First-principles data

When ScOBr [Pmmn] is calculated with rVV10 (remark: doubtful), the electron effective mass is 1.65 electron masses. When monoclinic C2 O6 P2 Te2 [C2/c, No. 15] (under an applied pressure of 6 GPa) is calculated with HLE17, the electron effective mass is 2.34 electron masses. When rhombohedral O6 Pb1 Sr2 Ti1 [R-3, No. 148] is calculated with HLE17, the electron effective mass is 0.49 electron masses. We ran mBEEF on trigonal Bi1 Cl6 Cs1 Ge1 [P312, No. 149] and found that its electron effective mass is 0.95 electron masses. We ran LDA on triclinic C11H24Cl6In2Te2 [P-1, No. 2] and found that its electron effective mass is 1.53 electron masses. We ran mBJ on rhombohedral MgCN2 (magnesium carbodiimide) [R-3m, No. 166] ((11-20) biaxial strain, ε = -1.5%) (remark: doubtful) and found that its electron effective mass is 1.01 electron masses. We ran OFR2 on rhombohedral Cs2 Cu1 K1 Rb2 Sb2 [R-3m, No. 166] and found that its electron effective mass is 0.21 electron masses. When orthorhombic Cs2 Mg1 Si1 [Cmcm, No. 63] is calculated with GGA-PBEsol (remark: doubtful), the electron effective mass is 0.15 electron masses.